Crystal & Space group & Method & Calculated band gap [eV] \\
\hline
Al5Si18C20PN4 & Pm & HSEsol & 2.6 \\
InBrF2 & I4_1/amd & HSE06 hybrid DFT & 4.1 \\
Sr3Zr2O7 & I4/mmm & r2SCAN meta-GGA & 3.8 \\
AlNbN2 & P6_3mc & HSE06 hybrid DFT & 1.2 \\